Calculated properties

Crystal & Symmetry & Functional & Result \\
\hline
ordered Ca3Sb0.5As1.5 & Cmc21, No. 36 & r²SCAN+rVV10 shifted to the HSE06 gap & calculated onset–gap separation (E_onset − E_gap) 0.13 eV; photon energy hν at the 10 per micron onset of direct absorption 1.93 eV; absorption coefficient at 589 nm from direct transitions 16 per μm; η_max of an ideal 0.5 μm thick solar cell (direct transitions only) 29.0 % \\
Nd2Ni2In & P4/mbm, No. 127 & DFT-r2SCAN & Nd 5d PDOS at EF (states/eV/Nd atom) 0.62; Ni 3d PDOS at EF (states/eV/Ni atom) 0.44; In 5s PDOS at EF (states/eV/In atom) 0.044; In 5p PDOS at EF (states/eV/In atom) 0.61 \\
Rb3KAg2H6 & P-3m1, No. 164 & r²SCAN shifted to the HSE06 gap & photon energy hν at the 1 per micron onset of direct absorption 3.51 eV; calculated onset–gap separation (E_onset − E_gap) 0.30 eV; photon energy hν at the 10 per micron onset of direct absorption 3.73 eV; absorption coefficient at 589 nm from direct transitions 0.00 per μm; η_max of an ideal 0.5 μm thick solar cell (direct transitions only) 1.4 % \\
SrV6O11 & Cc, No. 9 & r²SCAN+U & B/G 2.22; longitudinal speed of sound 7.87 km s⁻¹; transverse elastic wave velocity vt 4.18 km s⁻¹; average sound speed v_avg 4.67 km s⁻¹; T_Debye 632 K; κ_min 1.9 W/mK \\